Calculated properties

Ca2Zn4AlSn3 (space group C222) was studied in SG4, where its calculated E_g equals 0.00 eV.
The (10-10) surface of NiCu2 (space group P-3m1) (10.8 Å film) was studied in DFT-LDA, where its calculated E_g equals 0.00 eV.
Within DFT-LDA, a neutral vacancy on the C sublattice (next to 4 Si) in monoclinic SnSi4C (space group Cm) (periodic cell with 36 atoms) is found to have a density of states within about 0.4 eV of the Fermi energy of 0.207 states/eV per atom.
The (001) surface plane of tetragonal ordered SnS0.2Se0.8 (space group I4/mmm) (film 14.8 angstroms in thickness) was studied in HSE06 hybrid DFT, where its electron affinity equals 3.76 eV.
Within PET-OMat-S (machine-learned potential), tetragonal CoNi5 (space group P4/mmm) is found to have a bulk modulus B_0 of 201 GPa.
tetragonal TaPd5Zn4 (space group P4/mmm) was studied in HSEsol, where its density of states within about 0.2 eV of the Fermi energy equals 0.275 states/eV per atom.
Within rMS-RPBEl, Al2CS (space group I-42d) (remark: doubtful) is found to have a directionally averaged hole effective mass (harmonic mean) of 0.516 mₑ.
A neutral Cs vacancy (11-fold site) in Cs4BeP2 (space group R-3m) (28-atom cell) was studied in r2SCAN meta-GGA, where its calculated widest band gap in the vicinity of the Fermi level equals 1.330 eV and its calculated energy gap between occupied and unoccupied states equals 0.000 eV.
Within rev-vdW-DF2, a substitutional Sn impurity at the Ga site in a sheet of Ni3GaTe2 (25% Sn substitution) is found to have a density of states within about 0.4 eV of the Fermi energy of 0.637 states/eV per atom.
A 2D sheet of monoclinic Hf2ZrSn2S10 (space group Cm) (N = 2 layers) was studied in rVV10, where its electron affinity equals 6.03 eV.
The (100) surface plane of B19 TiAu martensite (film 13.8 angstroms in thickness) was studied in HSE12s (remark: doubtful: it includes the strain energy of another functional's geometry), where its surface energy σ equals 1.53 J/m2.
Within HSE06 hybrid DFT, the (110) surface plane of tetragonal Mn2FeAl3 (space group P4/mmm) (film 8.0 angstroms in thickness) is found to have a calculated E_g of 0.00 eV.
Within GGA-PBEsol, a substitutional Se impurity at the S site in tetragonal Ba2S (space group P4/nmm) (substituted fraction x = 1/8) is found to have a density of states within about 0.4 eV of the Fermi energy of 0.839 states/eV per atom.
A substitutional C impurity at the O site (2-fold site) in trigonal Ba5V5O14 (space group P-3m1) (substituted fraction x = 1/14) was studied in WC (remark: doubtful: it includes the strain energy of another functional's geometry), where its substitution energy E_sub equals 6.27 eV.
A neutral vacancy on the Sn sublattice (next to 8 In and 4 Sn) in tetragonal In4Sn5 (space group I4/mmm) (periodic cell with 27 atoms) was studied in r2SCAN meta-GGA, where its density of states within about 0.4 eV of the Fermi energy equals 0.464 states/eV per atom.
Within GGA-PBEsol, a neutral vacancy on the Ge sublattice (site 1 of 3) in tetragonal Ca2Pt3PdGe4 (space group P-4m2) (periodic cell with 30 atoms) (remark: doubtful: it relaxed to a cell whose proportions differ from the given one's by over 8%) is found to have a density of states within about 0.4 eV of the Fermi energy of 0.514 states/eV per atom.
Within DFT-LDA, the (10-10) surface plane of hexagonal CaNi2Ga (space group P63/mmc) (film 10.6 angstroms in thickness) is found to have a workfunction of 3.16 eV.
Within MS0, a substitutional In impurity at the Sn site in orthorhombic ordered Sn0.125Ge0.625Si0.25 (space group Pmm2) (substituted fraction x = 1/4) (remark: doubtful: it includes the strain energy of another functional's geometry) is found to have a substitution energy E_sub of 0.66 eV.
Within optPBE-vdW, the (10-10) surface plane of hexagonal Zr6GaBi2 (space group P-62m) (film 13.3 angstroms in thickness) is found to have a workfunction of 3.83 eV.
Within HISS, the (0001) surface plane of trigonal Pd2TeSe6 (space group P-31m) (film 19.4 angstroms in thickness) is found to have a workfunction of 5.35 eV.
A substitutional Sn impurity at the Pt site (site 3 of 3) in tetragonal Pt3Al (space group P4/mbm) (substituted fraction x = 1/24) was studied in r2SCAN meta-GGA (remark: doubtful: a label or description may not fit the structure that was computed), where its substitution energy E_sub equals -0.19 eV.
Neutral Se on the S site (site 1 of 2) in monoclinic ordered CdS0.6Se0.4 (space group C2) (30-atom supercell, referenced to the pure elements) was studied in WC (remark: doubtful: it includes the strain energy of another functional's geometry), where its energy of formation equals 0.33 eV.
Within r2SCAN meta-GGA, the (110) surface plane of CaCl2-type platinum(IV) oxide (film 9.5 angstroms in thickness) is found to have a workfunction of 7.01 eV.
Within optPBE-vdW, monoclinic CdAtCl (space group C2) is found to have an average electron effective mass of 0.29 mₑ.